{"compound": "BaMn3Ge2", "space_group": "P63/mmc", "method": "DFT-r2SCAN", "electrons per atom (filled shells, Ba 5p)": 6.0, "band centre from the Fermi level (filled shells, Ba 5p) [eV]": -13.73, "electrons per atom (filled shells, Mn 3d)": 5.5, "band centre from the Fermi level (filled shells, Mn 3d) [eV]": -3.36, "electrons per atom (filled shells, Ge 4s)": 1.6, "band centre from the Fermi level (filled shells, Ge 4s) [eV]": -8.57}
{"compound": "Nb₃SIBr₆", "space_group": "P3m1, trigonal", "method": "r2SCAN+rVV10", "electrons per atom (filled shells, Br 4p)": 5.2, "band centre from the valence band top (filled shells, Br 4p) [eV]": -3.51}
{"compound": "ScZr₂Bi", "space_group": "Cmcm, orthorhombic", "method": "DFT-r2SCAN", "electrons per atom (filled shells, Sc 3d)": 1.8, "band centre from the Fermi level (filled shells, Sc 3d) [eV]": -1.68, "electrons per atom (filled shells, Zr 4d)": 3.1, "band centre from the Fermi level (filled shells, Zr 4d) [eV]": -1.47, "electrons per atom (filled shells, Bi 6s)": 1.6, "band centre from the Fermi level (filled shells, Bi 6s) [eV]": -11.64}
{"compound": "Nb2Se2ICl", "space_group": "Imm2", "method": "r2SCAN+rVV10", "electrons per atom (filled shells, Cl 3p)": 5.4, "band centre from the valence band top (filled shells, Cl 3p) [eV]": -4.79}
{"compound": "La₃Ag₃Sb₄", "space_group": "I4̄3d, cubic", "method": "r2SCAN+rVV10", "electrons per atom (filled shells, La 5d)": 2.2, "band centre from the valence band top (filled shells, La 5d) [eV]": -2.30, "electrons per atom (filled shells, La 4f)": 0.2, "band centre from the valence band top (filled shells, La 4f) [eV]": -1.49, "electrons per atom (filled shells, Ag 4d)": 9.7, "band centre from the valence band top (filled shells, Ag 4d) [eV]": -5.26}
{"compound": "K9BiP4S16", "space_group": "P21212", "method": "r2SCAN+rVV10", "electrons per atom (filled shells, K 3p)": 6.0, "band centre from the valence band top (filled shells, K 3p) [eV]": -13.02, "electrons per atom (filled shells, Bi 6s)": 2.0, "band centre from the valence band top (filled shells, Bi 6s) [eV]": -9.93, "electrons per atom (filled shells, Bi 6p)": 2.1, "electrons per atom (filled shells, P 3p)": 2.8}
{"compound": "Hf₂Pt₃Cu", "space_group": "P4mm, tetragonal", "method": "DFT-r2SCAN", "electrons per atom (filled shells, Hf 5d)": 3.0, "band centre from the Fermi level (filled shells, Hf 5d) [eV]": -3.09, "electrons per atom (filled shells, Pt 5d)": 9.0, "band centre from the Fermi level (filled shells, Pt 5d) [eV]": -3.42, "electrons per atom (filled shells, Cu 3d)": 9.7, "band centre from the Fermi level (filled shells, Cu 3d) [eV]": -2.85}
{"compound": "h-terbium indate", "method": "DFT-r2SCAN", "electrons per atom (filled shells, O 2p)": 4.9, "band centre from the valence band top (filled shells, O 2p) [eV]": -1.64}